First-principles data

With r2SCAN+rVV10, we obtain for the interface between Ir(111) and rhombohedral trifluoride-type AlF₃(10−10) an interfacial separation of 2.74 Å. With r2SCAN+rVV10, we obtain for the interface between Mo(110) and olivine-type BeAl₂O₄(100) an interfacial separation of 1.71 Å. With r2SCAN+rVV10, we obtain for the interface between Rh(111) and GeO₂(100) (rutile type) an interfacial separation of 1.93 Å. With r2SCAN+rVV10, we obtain for the interface between Mo(110) and Al-ended 211 MAX-type V₂AlC(0001) an interfacial separation of 2.22 Å. Calculations on Al(001) on NiSi2(111) (fluorite structure) with r2SCAN+rVV10 yield an interfacial separation of 1.99 Å. With r2SCAN+rVV10, we obtain for the interface between Pd(111) and paratellurite-type TeO₂(100) an interfacial separation of 1.88 Å. Calculations on the interface between Pt(001) and wurtzite-type BeO(11−20) with r2SCAN+rVV10 yield an interfacial separation of 2.16 Å. With r2SCAN+rVV10, we obtain for Fe(110) on Sr-ended SrSnO3(010) (orthorhombic perovskite structure) an interfacial separation of 2.47 Å. With r2SCAN+rVV10, we obtain for Ca(111) on Al2O3(100) (β-gallia structure) an interfacial separation of 2.46 Å. With r2SCAN+rVV10, we obtain for the interface between Au(111) and ZrO₂(111) (baddeleyite type) an interfacial separation of 2.18 Å. Calculations on the interface between Ru(0001) and B-type pentoxide-type Ta₂O₅(100) with r2SCAN+rVV10 yield an interfacial separation of 1.93 Å. With r2SCAN+rVV10, we obtain for the interface between Na(110) and cubic perovskite-type KMgF₃(110) an interfacial separation of 1.94 Å. With r2SCAN+rVV10, we obtain for Sn(100) on LiTaO3(11−20) (lithium niobate structure) an interfacial separation of 2.16 Å. Calculations on the interface between Al₃Sc(111) and HfO₂(001) (tetragonal zirconia type) with r2SCAN+rVV10 yield an interfacial separation of 1.65 Å. With r2SCAN+rVV10, we obtain for the interface between K(110) and HfO₂(210) (polar orthorhombic hafnia type) an interfacial separation of 1.65 Å. Calculations on Co(0001) on Hf-ended SrHfO3(101) (orthorhombic perovskite structure) with r2SCAN+rVV10 yield an interfacial separation of 2.22 Å. Calculations on the interface between Ru(0001) and ZrO₂(110) (polar orthorhombic hafnia type) with r2SCAN+rVV10 yield an interfacial separation of 1.87 Å. With r2SCAN+rVV10, we obtain for the interface between Pd(001) and fluorite-type CdF₂(111) an interfacial separation of 2.01 Å. With r2SCAN+rVV10, we obtain for the interface between Co(0001) and scheelite-type BaWO₄(101) an interfacial separation of 2.41 Å. With r2SCAN+rVV10, we obtain for the interface between Ru(0001) and SiO₂(111) (α-cristobalite type) an interfacial separation of 2.00 Å. Calculations on the interface between Cu₃Au(111) and rutile-type SnO₂(101) with r2SCAN+rVV10 yield an interfacial separation of 1.68 Å. Calculations on the interface between Ru(0001) and fluorite-type SrF₂(111) with r2SCAN+rVV10 yield an interfacial separation of 2.38 Å. Calculations on the interface between Cu₃Au(111) and calcite-type CaCO₃(10−14) with r2SCAN+rVV10 yield an interfacial separation of 2.24 Å. With r2SCAN+rVV10, we obtain for the interface between Cu(111) and HfO₂(−111) (baddeleyite type) an interfacial separation of 1.76 Å. With r2SCAN+rVV10, we obtain for Nb(110) on LaAlO3(10−10) (rhombohedral perovskite structure) an interfacial separation of 1.46 Å. Calculations on the interface between Os(0001) and Sn-ended orthorhombic perovskite-type CaSnO₃(010) with r2SCAN+rVV10 yield an interfacial separation of 2.01 Å. Calculations on the interface between RuAl(110) and Hf-ended orthorhombic perovskite-type SrHfO₃(010) with r2SCAN+rVV10 yield an interfacial separation of 1.96 Å. With r2SCAN+rVV10, we obtain for the interface between Al₃Sc(111) and shcherbinaite-type V₂O₅(001) (remark: the interface didn't stay intact) an interfacial separation of 0.12 Å. Calculations on the interface between Bi(0001) and rhombohedral trifluoride-type AlF₃(10−10) with r2SCAN+rVV10 yield an interfacial separation of 2.53 Å. With r2SCAN+rVV10, we obtain for Rh(111) on SiO2(101) (α-cristobalite structure) an interfacial separation of 2.26 Å. Calculations on CuAu(101) on Li3PO4(110) (lithiophosphate structure) with r2SCAN+rVV10 yield an interfacial separation of 2.30 Å. With r2SCAN+rVV10, we obtain for the interface between Ir(111) and HfO₂(111) (baddeleyite type) an interfacial separation of 1.76 Å.